Task: estimate the HSEsol result for neutral antisite Pt on the Au sublattice (Pt_Au) (site 2 of 2) in PtAu2Zn (space group I-4m2) (32-atom cell).
Answer: density of states within about 0.4 eV of the Fermi level 0.216 states/eV per atom

Task: estimate the HISS+SOC result for TaSi2C3 (space group Cm).
Answer: density of states within about 0.4 eV of the Fermi level 0.194 states/eV per atom

Q: What does HSE12s give for neutral antisite Sr on the Ba sublattice (Sr_Ba) (14-fold site) in Ba2Sr2Cu (space group P4/mmm) (30-atom cell)?
A: The density of states within about 0.4 eV of the Fermi level is 0.982 states/eV per atom.

Task: estimate the r²SCAN result for a neutral Nb-on-Ta antisite (site 2 of 3) in Ta5Nb7 (space group Cmmm) (24-atom cell).
Answer: density of states within about 0.4 eV of the Fermi level 1.342 states/eV per atom

Task: estimate the optB88-vdW result for a substitutional Co impurity at the Ru site (Co_Ru) (next to 1 In, 7 Nb and 6 Ru) in Nb3Ru4In (space group R-3m) (1 in 16).
Answer: density of states within about 0.4 eV of the Fermi level 0.779 states/eV per atom

Task: estimate the r²SCAN result for Rh3NiPt3 (space group Cmcm).
Answer: density of states within about 0.4 eV of the Fermi level 1.259 states/eV per atom, spin polarisation near the Fermi level -9.79 % and largest spin moment on one atom 1.024 μB

Q: What does rev-vdW-DF2 give for a neutral Ge vacancy (site 5 of 6) in Sn4Ge3 (space group P1) (28-atom cell)?
A: The density of states within about 0.4 eV of the Fermi level is 0.321 states/eV per atom.

Task: estimate the PBEsol result for Sc3BC3 (space group P4/mmm).
Answer: density of states within about 0.4 eV of the Fermi level 0.273 states/eV per atom

Q: What does r²SCAN give for MgZrRuRh (space group F-43m)?
A: The density of states within about 0.4 eV of the Fermi level is 0.532 states/eV per atom.

Task: estimate the r2SCAN+D3(BJ) result for a substitutional Bi impurity at the Te site (Bi_Te) (next to 3 Ag and 1 Te) in Ag2Te2S (space group P-1) (1 in 12).
Answer: density of states within about 0.4 eV of the Fermi level 0.362 states/eV per atom

Task: estimate the HSE06 result for Ca2Ni (space group Pnma).
Answer: density of states within about 0.4 eV of the Fermi level 0.512 states/eV per atom

Q: What does rVV10 give for a neutral vacant Se site (Va_Se) (site 2 of 4) in Zr2TiS2Se4 (space group P3m1) (36-atom cell)?
A: The density of states within about 0.4 eV of the Fermi level is 0.461 states/eV per atom.